DFT results

Within r²SCAN, Sc3CuGa5 (P-62m, hexagonal) is found to have a field gradient Vzz (Sc) of -2.27 ×10²¹ V/m², a field gradient's asymmetry (Sc) of 0.35, a quadrupole coupling size (Sc) of 12.1 MHz, a highest NQR line (Sc) of 2.55 MHz, a field gradient Vzz (Cu) of -0.08 ×10²¹ V/m² and a field gradient's asymmetry (Cu) of 0.00.
Mn2GaCr3Se8 (R-3m, rhombohedral) was studied in r²SCAN, where its field gradient Vzz (Mn) equals 0.31 ×10²¹ V/m², its field gradient's asymmetry (Mn) equals 0.00, its quadrupole coupling size (Mn) equals 2.50 MHz, its highest NQR line (Mn) equals 0.750 MHz, its field gradient Vzz (Ga) equals -0.25 ×10²¹ V/m² and its field gradient's asymmetry (Ga) equals 0.00.
Within r²SCAN, BaSr2TeO6 (P21/c) is found to have a field gradient Vzz (Ba) of -13.8 ×10²¹ V/m², a field gradient's asymmetry (Ba) of 0.35, a quadrupole coupling size (Ba) of 78.5 MHz, a highest NQR line (Ba) of 40.0 MHz, a field gradient Vzz (Sr) of -6.42 ×10²¹ V/m² and a field gradient's asymmetry (Sr) of 0.89.
Rb2PbTh2Te6 (C2/m) was studied in r²SCAN+rVV10, where its field gradient Vzz (Th) equals 2.36 ×10²¹ V/m², its field gradient's asymmetry (Th) equals 0.27, its quadrupole coupling size (Th) equals 177 MHz and its highest NQR line (Th) equals 52.5 MHz.